| Compound | Symmetry | System | Functional | Remark | Result |
|---|---|---|---|---|---|
| amorphous InGaZnO4 of low density (4.75 g/cm³) | - | O atom (bonded to 1 In and 2 Ga at 1.81 to 2.26 Å), defect-free, quenched sample 1 | r2SCAN | such values missed their lab check; a learned potential made the glass | ¹⁷O quadrupole coupling constant (C_Q) 5.38 MHz; η (EFG) 0.53 |
| wurtzite Al0.75Sc0.25N with Y on 16.7% of the cation sites | - | (0001) film at +2% biaxial strain, one quasi-random Al28Sc12Y8N48 cell, single domain | LDA | not checked against measurements | piezoelectric tensor element e33 3.57 C/m²; piezoelectric tensor element e31 -0.83 C/m²; piezoelectric tensor element e15 -0.18 C/m²; effective piezoelectric stress coefficient e31,f of a clamped film -3.99 C/m² |
| orthorhombic NaAuGe | Imm2 | r2SCAN structure, axes a < b < c | r2SCAN with spin–orbit coupling | - | ⟨v_F⟩ 8.23 ×10⁵ m/s |
| interstitial H in amorphous In-Zn-O with an In/Zn atomic ratio of 1/1 | - | 162-atom sample no. 5, Fermi level at the conduction band minimum, against ½H2 | HSE06 | a learned potential made the glass; the activation energy is too high, to judge by measurements | E_form,min + E_mig (long-range), charge +1 -0.14 eV |
| EtOH adsorbed on bare AlN(10-10) | - | coverage 1.08 per nm², reacted: split into C2H5O (on Al) and H (on N), 1 O-H bond opened | RPBE-D3//r2SCAN+rVV10 | not checked against measurements; other products may be lower | ΔE_ads, reactive, from the gas phase (exothermic < 0) -2.94 eV |
| cubic copper | Fm-3m | free-standing (111) slab, 0.83 nm thick,, 4 atomic layers, 300 K, current along [10-1] | RPBE on rescaled r2SCAN geometries | not checked against measurements | ballistic-limit G/W 12.8 G₀/nm; Sharvin conductance per unit area 1.16 ×10¹⁵ S/m²; ballistic G/A as a fraction of the bulk value 1.04; bulk-normalized conductivity (CRTA, same τ as bulk) 0.982 |
| amorphous phase of In-Ga-Zn-O with 1:1:2 cation stoichiometry | - | O atom (bonded to 2 Ga and 1 Zn; 3.54 Å from the defect) at interstitial H (charge -1; as H on metal; nearest metals Ga at 1.6 Å, Zn at 2.1 Å, Ga at 2.6 Å, Zn at 2.7 Å and Ga at 3.1 Å) | HSE06 on r2SCAN geometries | such values missed their lab check; a learned potential made the glass; usually not the lowest form at this charge | ¹⁷O quadrupole coupling constant (C_Q) 4.91 MHz |
| the gas-phase reaction HfCpCl3 + SiH(NH2)3 → HfHCl3 + Si(NH2)3(cyclo[CHCHCHCHCH]) | - | second reactant: a molecular model of a hydride on nitride; surface modeled: silicon nitride | ωB97M-V//ωB97X-D3(BJ) | another of the model's groups binds in the highest saddle, which may lie too low | Eckart transmission coefficient for the highest-energy transition state at 100 °C 1; Eckart transmission coefficient for the highest-energy transition state at 200 °C 1; Eckart transmission coefficient for the highest-energy transition state at 300 °C 1; Eckart transmission coefficient for the highest-energy transition state at 400 °C 1 |
| attack of HF(aq) that breaks the Si–N bond of Si(NHSiH₃)₂(NH₂)-NHSiH₃ (a cluster representing silicon nitride) | - | 3 further explicit waters, etchant at 1 mol/L, associative path | LC-ωPBE-D3(BJ)/SMD//B3LYP-D4 | this method missed its lab check; the change with temperature is unreliable; probably overstates the barrier, as another protonated group would leave first; ωB97M-V's Si-N barriers are far below those from measured etch rates | log10 k (Eyring, per bond, k in s⁻¹, 80 °C, 1 M etchant) 3.1 |
| [TiF(OH)(H₂O)₄]2+ in water | - | octahedral, singlet | ωB97M-V/SMD//B3LYP-D4 with no outer waters | - | Ti IAO atomic charge 1.60 e; Knizia IAO charge on the ligated F atom -0.44 e; mean IAO partial charge on the H₂O ligands 0.25 e; q_IAO(OH ligand) -0.15 e; IAO charge on the most positive H 0.463 e |
| gaseous Ir(C5Me5)(CO) | - | name: carbonyl(pentamethylcyclopentadienyl)iridium | ωB97M-V without VV10//ωB97X-D3(BJ) | not checked against measurements; a ground state's spin is unsure | mean static electronic polarisability 25.5 Å3 |
| pair of neutral N and Ni atoms in vacuum | - | lowest electronic state found, spin-unrestricted | scalar-relativistic r2SCAN | - | ⟨S**2⟩ at r = 0.9 Å 3.75; ⟨S**2⟩ at r = 1 Å 3.75; ⟨S**2⟩ at r = 1.1 Å 3.75; ⟨S**2⟩ at r = 1.2 Å 3.75; ⟨S**2⟩ at r = 1.3 Å 3.76; ⟨S**2⟩ at r = 1.4 Å 3.76 |